First-principles data

Ti$_{2}$Ni$_{2}$Ga [No. 71] by r2SCAN => quadrupole coupling size (Ni) 19.2 MHz, highest NQR line (Ni) 11.0 MHz, field gradient Vzz (Ga) 8.45 ×10²¹ V/m², field gradient's asymmetry (Ga) 0.51, quadrupole coupling size (Ga) 34.9 MHz, highest NQR line (Ga) 18.2 MHz
Ti2GeO6 [Ibam] by r2SCAN => quadrupole coupling size (Ge) 2.00 MHz, highest NQR line (Ge) 0.323 MHz
CoGaSn [No. 12] by r2SCAN => quadrupole coupling size (Ga) 19.7 MHz, highest NQR line (Ga) 10.3 MHz, field gradient Vzz (Sn) -14.9 ×10²¹ V/m², field gradient's asymmetry (Sn) 0.52
VMnFe14 [Cmmm] by r2SCAN => quadrupole coupling size (Mn) 16.1 MHz, highest NQR line (Mn) 4.36 MHz
K$_{2}$PdBr$_{2}$Cl$_{4}$ [No. 139] by r2SCAN+rVV10 => quadrupole coupling size (Br) 416 MHz, highest NQR line (Br) 208 MHz, field gradient Vzz (Cl) 26.1 ×10²¹ V/m², field gradient's asymmetry (Cl) 0.01, quadrupole coupling size (Cl) 51.5 MHz, highest NQR line (Cl) 25.7 MHz
CoPd [No. 166] by r2SCAN => quadrupole coupling size (Pd) 68.7 MHz, highest NQR line (Pd) 20.6 MHz
Na2LiBr3 [Immm] by r2SCAN+rVV10 => quadrupole coupling size (Li) 0.022 MHz, highest NQR line (Li) 0.012 MHz
TlFeIrO$_{6}$ [No. 149] by r2SCAN+U => quadrupole coupling size (O) 4.68 MHz, highest NQR line (O) 1.29 MHz